Computed values

SnAgSb<sub>2</sub> (Cmmm, orthorhombic) was studied in PBEsol, where its bulk modulus B equals 66 GPa. AlIn<sub>3</sub>As<sub>3</sub>P (R3m, rhombohedral) was studied in r²SCAN, where its formation enthalpy equals -0.44 eV/atom. AlCu<sub>3</sub> (I4/mmm, tetragonal) was studied in PBEsol, where its ρλ figure of merit for basal-plane transport equals 7.253 10⁻¹⁶ Ω m² and its c-axis resistivity–mean free path product equals 7.560 10⁻¹⁶ Ω m². Li<sub>5</sub>NI<sub>2</sub> (Immm, orthorhombic) was studied in HSE06, where its calculated bandgap equals 3.49 eV.